compound  space group  case  functional  average volume per atom [Å3/atom]
Fe1 Mn2 Zn1  P4/mmm  -  MACE-MPA-0 (machine-learned potential)  12.6
Mo1 N2 Ti1  Pmmn  -  PET-OMat-S (machine-learned potential)  9.8
Ag2 Be1 Pb1 Te4  I4̄2m  -  PBEsol  30.1
Ga1 Ta1  Cmmm  -  PET-OMat-S (machine-learned potential)  16.8
Al1 Ba2 Nb1 O6  Fm3̄m  -1.2% [111] uniaxial strain  PBEsol  12.4
Zn5Cu4  I4/mmm  at 8 GPa  r2SCAN  12.0
Li2 Rb1 Sb1  Fm3̄m  -  r2SCAN  25.4
Al1 As3 In3 N1  Cm  -  MS-PBEl  23.7